- trigonal TmPtScO₅ in P3m1, #156: r2SCAN meta-GGA (remark: 4f moments left out) net moment 0.00 μB/atom
- hexagonal Lu₂CuMnO₅ in P6̄m2, #187: r²SCAN+U net moment 0.00 μB/atom
- orthorhombic NiCu₄P₂ in Pbcm, #57: r²SCAN+rVV10 net moment 0.00 μB/atom
- rhombohedral Sr₃Sc₂O₆ in R3̄c, #167: HSE06 hybrid DFT net moment 0.00 μB/atom
- orthorhombic Na₂NiAlO₄ in Imma, #74: r2SCAN meta-GGA net moment 0.00 μB/atom
- AlC3N5 in Pmmn: r²SCAN+rVV10 net moment 0.00 μB/atom
- triclinic Pt₂WO₅ in P1, #1: r2SCAN meta-GGA net moment 0.00 μB/atom
- tetragonal CrZn₃P₄ in I4̄2m, #121: r²SCAN+rVV10 net moment 0.02 μB/atom